| Crystal | Space group | Theory | Remark | Eg^dir − Eg (DD-r2SCANH) [eV] |
|---|---|---|---|---|
| ScSbS3 | Pnma | DD-r2SCANH with spin-orbit coupling | - | 0.08 |
| LiVO3 | No. 14 | DD-r2SCANH | - | 0.01 |
| KSrBiTeO6 | P-1 | DD-r2SCANH with spin-orbit coupling | - | 1.10 |
| CuGaTeS | No. 9 | DD-r2SCANH with spin-orbit coupling | - | 0.00 |
| PdSn2O6 | P42/mnm | DD-r2SCANH with spin-orbit coupling | - | 0.00 |
| Ba(IO3)2 | C2 | DD-r2SCANH with spin-orbit coupling | - | 0.19 |
| LaNdAl2O6 | R32 | DD-r2SCANH | 4f levels left out | 0.05 |
| GaO | I4/mmm | DD-r2SCANH with spin-orbit coupling | - | 0.00 |
| ordered MgSe0.5S0.5 | No. 33 | DD-r2SCANH with spin-orbit coupling | - | 0.00 |
| Mg3CdTe4 | P-4m2 | DD-r2SCANH with spin-orbit coupling | - | 0.00 |
| LuZnPO | No. 166 | DD-r2SCANH with spin-orbit coupling | - | 0.06 |
| ordered K0.125Na0.375Li0.5O | No. 164 | DD-r2SCANH | - | 0.00 |
| BaLaSiN3 | No. 64 | DD-r2SCANH with spin-orbit coupling | - | 0.07 |
| Cs3GaS3 | No. 12 | DD-r2SCANH with spin-orbit coupling | - | 0.00 |
| MgSc(CN2)N | No. 160 | DD-r2SCANH | - | 0.95 |
| BeSiO3 | R-3c | DD-r2SCANH | - | 0.00 |
| Be2B2O5 | P21 | DD-r2SCANH | - | 0.36 |
| AgVO3 | No. 161 | DD-r2SCANH with spin-orbit coupling | - | 0.04 |
| LaHfO2N | No. 62 | DD-r2SCANH with spin-orbit coupling | - | 0.00 |
| Na2CaMg3Al2S8 | No. 1 | DD-r2SCANH | - | 0.09 |
| chalcopyrite MgGeP2 | - | DD-r2SCANH with spin-orbit coupling | - | 0.00 |
| rutile-type ZrO2 | - | DD-r2SCANH with spin-orbit coupling | - | 0.00 |
| ordered BeTe0.5Se0.5 | No. 122 | DD-r2SCANH with spin-orbit coupling | - | 0.00 |
| V2O5 | P4 | DD-r2SCANH | - | 0.01 |